Relaxed structures from a DFT study of these cases:
- solid Co(C10H16)(C5Me5) (C10H16 has SMILES CC1=C(C)C(C)C(C)=C1C); molecular crystal, hypothetical packing copied from the Rh analogue
- gaseous Co(C10H16)(C5Me5) (C10H16 has SMILES CC1=C(C)C(C)C(C)=C1C); hypothetical packing copied from the Rh analogue

They can include metastable forms, forms that only their symmetry keeps from distorting, and reference structures, such as a clean host or a free molecule. Many lattices were held, and may come from another functional.

A free molecule (20 C, 1 Co and 31 H atoms), relaxed in rev-vdW-DF2:
52
pbc="F F F"
H 3.779 0.742 2.263
H 3.966 -0.202 0.758
H 3.679 -1.033 2.314
H 2.244 -3.038 1.219
H 0.664 -3.246 0.436
H 0.761 -2.631 2.104
H 2.577 2.82 1.088
H 1.052 3.176 0.25
H 1.037 2.645 1.95
H 2.563 -2.037 -2.171
H 1.107 -1.296 -2.873
H 0.961 -2.686 -1.771
H 2.77 1.622 -2.268
H 1.244 2.458 -1.919
H 1.245 0.999 -2.939
H -3.11 -2.712 -1.113
H -1.617 -3.178 -0.276
H -1.55 -2.589 -1.951
H -2.953 0.257 -3.144
H -1.473 -0.72 -3.24
H -1.367 1.053 -3.188
H -3.085 -1.658 2.38
H -1.486 -1.156 2.972
H -1.635 -2.553 1.884
H -2.784 3.081 -0.97
H -1.227 2.846 -1.79
H -1.27 3.346 -0.084
H -2.877 1.851 2.491
H -1.335 2.599 2.032
H -1.345 1.135 3.037
H 1.376 -0.01 2.43
C 3.421 -0.144 1.715
C 1.237 -2.592 1.11
C 1.525 2.495 0.973
C 1.515 -1.754 -1.959
C 1.697 1.463 -2.049
C -2.045 -2.448 -0.979
C -1.909 0.184 -2.787
C -2.024 -1.546 2.094
C -1.754 2.704 -0.834
C -1.837 1.633 2.188
C 1.903 -0.066 1.456
C 1.323 -1.186 0.604
C 1.449 1.063 0.543
C 1.441 -0.826 -0.79
C 1.522 0.616 -0.83
C -1.897 -1.046 -0.479
C -1.846 0.136 -1.292
C -1.883 -0.639 0.913
C -1.762 1.268 -0.412
C -1.801 0.786 0.956
Co -0.185 0.011 -0.05

A free molecule (20 C, 1 Co and 31 H atoms, net moment 2 μB), relaxed in rev-vdW-DF2:
52
pbc="F F F"
H 3.604 0.759 2.484
H 4.016 -0.189 1.022
H 3.516 -1.021 2.526
H 2.543 -3.025 1.253
H 1.069 -3.364 0.323
H 0.951 -2.75 1.988
H 2.847 2.783 1.103
H 1.398 3.23 0.179
H 1.249 2.707 1.872
H 2.527 -1.92 -2.374
H 0.95 -1.259 -2.853
H 1.031 -2.692 -1.804
H 2.716 1.534 -2.438
H 1.292 2.465 -1.926
H 1.09 1 -2.913
H -3.166 -2.767 -1.075
H -1.641 -3.169 -0.261
H -1.626 -2.576 -1.935
H -2.959 0.205 -3.149
H -1.454 -0.73 -3.202
H -1.398 1.047 -3.163
H -3.179 -1.612 2.43
H -1.556 -1.146 2.973
H -1.764 -2.548 1.902
H -2.862 3.13 -0.974
H -1.327 2.825 -1.808
H -1.328 3.345 -0.109
H -2.99 1.846 2.502
H -1.477 2.639 2.014
H -1.432 1.176 3.023
H 1.235 -0.023 2.328
C 3.346 -0.135 1.895
C 1.516 -2.665 1.045
C 1.785 2.521 0.926
C 1.5 -1.72 -2.019
C 1.67 1.445 -2.091
C -2.112 -2.455 -0.954
C -1.923 0.165 -2.765
C -2.124 -1.528 2.11
C -1.848 2.711 -0.844
C -1.95 1.658 2.178
C 1.872 -0.074 1.418
C 1.507 -1.261 0.534
C 1.622 1.104 0.481
C 1.516 -0.839 -0.809
C 1.59 0.623 -0.843
C -2.006 -1.048 -0.455
C -1.897 0.132 -1.268
C -1.979 -0.639 0.914
C -1.891 1.281 -0.406
C -1.903 0.811 0.944
Co -0.168 0.011 0.072

The crystal (CoC20H31), relaxed in rev-vdW-DF2 with the lattice free:
{"group": "Pbca", "cell": {"a": 10.317, "b": 14.835, "c": 23.068}, "sites": [["C", "8c", 0.0085, 0.1504, 0.0002], ["C", "8c", 0.0391, 0.5907, 0.6729], ["C", "8c", 0.0424, 0.7489, 0.6751], ["C", "8c", 0.0547, 0.2191, 0.785], ["C", "8c", 0.0578, 0.1217, 0.7866], ["C", "8c", 0.0738, 0.0052, 0.1602], ["C", "8c", 0.0799, 0.6553, 0.1635], ["C", "8c", 0.0998, 0.6701, 0.6488], ["C", "8c", 0.112, 0.1534, 0.9549], ["C", "8c", 0.1389, 0.2224, 0.248], ["C", "8c", 0.1391, 0.7335, 0.3598], ["C", "8c", 0.1415, 0.0634, 0.7492], ["C", "8c", 0.1435, 0.1703, 0.4519], ["C", "8c", 0.1449, 0.5536, 0.8556], ["C", "8c", 0.1723, 0.2352, 0.9339], ["C", "8c", 0.1964, 0.5641, 0.9979], ["C", "8c", 0.2069, 0.0757, 0.9475], ["C", "8c", 0.2122, 0.6704, 0.6079], ["C", "8c", 0.23, 0.7072, 0.8928], ["C", "8c", 0.2348, 0.61, 0.8911], ["Co", "8c", 0.0949, 0.1694, 0.8679], ["H", "8c", 0.0019, 0.1091, 0.3291], ["H", "8c", 0.0093, 0.5504, 0.3326], ["H", "8c", 0.042, 0.1623, 0.4656], ["H", "8c", 0.0448, 0.7282, 0.3824], ["H", "8c", 0.0517, 0.1477, 0.0442], ["H", "8c", 0.0525, 0.5896, 0.5042], ["H", "8c", 0.0541, 0.5395, 0.8798], ["H", "8c", 0.0559, 0.7097, 0.501], ["H", "8c", 0.0944, 0.209, 0.2053], ["H", "8c", 0.0948, 0.0505, 0.7069], ["H", "8c", 0.1045, 0.0137, 0.1147], ["H", "8c", 0.1132, 0.6456, 0.1186], ["H", "8c", 0.1175, 0.5866, 0.8146], ["H", "8c", 0.1197, 0.7397, 0.8161], ["H", "8c", 0.1201, 0.5146, 0.9877], ["H", "8c", 0.1495, 0.6295, 0.0069], ["H", "8c", 0.154, 0.0295, 0.1879], ["H", "8c", 0.1547, 0.0114, 0.9402], ["H", "8c", 0.1567, 0.1564, 0.2686], ["H", "8c", 0.1595, 0.6332, 0.1922], ["H", "8c", 0.1596, 0.5027, 0.2694], ["H", "8c", 0.1617, 0.122, 0.4166], ["H", "8c", 0.1776, 0.6646, 0.3549], ["H", "8c", 0.1883, 0.0123, 0.3447], ["H", "8c", 0.195, 0.169, 0.632], ["H", "8c", 0.2048, 0.1501, 0.4889], ["H", "8c", 0.2113, 0.6111, 0.5792], ["H", "8c", 0.2135, 0.7312, 0.5804], ["H", "8c", 0.2336, 0.2458, 0.7399], ["H", "8c", 0.2359, 0.095, 0.7403], ["H", "8c", 0.2453, 0.5416, 0.038]]}

A free molecule (20 C, 1 Co and 31 H atoms), relaxed in rev-vdW-DF2:
52
pbc="F F F"
H 3.908 2.161 0.106
H 4.012 0.389 0.312
H 3.85 1.454 1.737
H 0.776 -1.031 3.091
H 0.949 0.736 3.233
H 2.391 -0.294 3.157
H 2.582 2.039 -2.224
H 0.986 1.529 -2.812
H 1.121 2.837 -1.611
H 2.453 -2.965 0.791
H 0.932 -3.205 -0.1
H 0.9 -2.797 1.633
H 2.572 -1.515 -2.555
H 1.068 -0.745 -3.098
H 1.008 -2.289 -2.213
H -1.616 -2.478 -2.101
H -3.171 -2.65 -1.262
H -1.674 -3.185 -0.471
H -2.922 0.428 -3.083
H -1.431 -0.522 -3.248
H -1.348 1.246 -3.072
H -3.112 -1.879 2.239
H -1.561 -1.353 2.922
H -1.609 -2.688 1.748
H -1.264 2.931 -1.59
H -1.162 3.312 0.142
H -2.748 3.155 -0.644
H -2.863 1.759 2.575
H -1.237 2.399 2.249
H -1.432 0.878 3.146
H 1.539 2.117 0.973
C 3.533 1.306 0.692
C 1.367 -0.165 2.756
C 1.533 1.861 -1.917
C 1.416 -2.598 0.681
C 1.521 -1.317 -2.274
C -2.103 -2.403 -1.117
C -1.877 0.343 -2.733
C -2.046 -1.71 2.001
C -1.725 2.739 -0.61
C -1.829 1.473 2.31
C 1.999 1.186 0.585
C 1.386 -0.029 1.265
C 1.46 0.867 -0.801
C 1.401 -1.142 0.343
C 1.449 -0.567 -0.982
C -1.934 -1.041 -0.52
C -1.82 0.193 -1.246
C -1.896 -0.729 0.881
C -1.75 1.279 -0.286
C -1.797 0.711 1.023
Co -0.188 -0.032 -0.021

A free molecule (20 C, 1 Co and 31 H atoms), relaxed in rev-vdW-DF2:
52
pbc="F F F"
H 3.725 -0.487 2.428
H 3.978 -0.336 0.666
H 3.772 -1.946 1.413
H 0.991 -2.827 -1.549
H 1.012 -3.317 0.162
H 2.536 -2.989 -0.687
H 2.383 1.788 2.638
H 0.821 2.474 2.14
H 0.873 1.041 3.195
H 2.719 -0.175 -2.829
H 1.207 0.742 -3.028
H 1.173 -1.035 -2.972
H 2.623 2.828 -0.739
H 1.038 3.194 -0.029
H 1.146 2.632 -1.712
H -1.475 0.838 -3.247
H -2.959 -0.134 -3.15
H -1.375 -0.934 -3.203
H -3.055 2.871 -1.059
H -1.534 2.689 -1.959
H -1.509 3.266 -0.28
H -2.924 -2.923 -0.95
H -1.377 -3.273 -0.15
H -1.402 -2.753 -1.849
H -1.574 2.626 1.894
H -1.521 1.215 2.974
H -3.074 1.777 2.321
H -2.925 -1.8 2.452
H -1.409 -1.07 3.025
H -1.362 -2.525 2.012
H 1.394 -1.358 2.015
C 3.437 -0.897 1.446
C 1.486 -2.654 -0.582
C 1.352 1.528 2.329
C 1.651 -0.141 -2.544
C 1.567 2.503 -0.703
C -1.914 -0.065 -2.796
C -1.998 2.56 -0.969
C -1.87 -2.599 -0.865
C -2.006 1.631 2.079
C -1.882 -1.567 2.165
C 1.916 -0.788 1.22
C 1.424 -1.222 -0.153
C 1.365 0.627 1.134
C 1.501 -0.097 -1.057
C 1.463 1.088 -0.232
C -1.85 -0.023 -1.302
C -1.887 1.149 -0.486
C -1.801 -1.172 -0.427
C -1.861 0.729 0.895
C -1.823 -0.712 0.939
Co -0.185 0.017 -0.033
